## B on C's site with added H near the interface of SiO2 on the polar faces of 4H-SiC, 1.3 Å into the 4H-SiC from interface 1, the Si face, (0001), of 4H-SiC against SiO2
r2SCAN results
remark: one site in one model; its depth differs with its charge; this method missed its lab check
length of the O-H bond, charge 0: 1.007 angstrom
ω_e of the O-H stretch, charge state 0: 2922 cm⁻¹
anharmonic ν̃(O–H) stretch, charge state 0: 2460 cm⁻¹
harmonic ω(O-D) at charge state 0: 2128 cm⁻¹
anharmonic O-D stretch wavenumber at charge state 0: 1893 cm⁻¹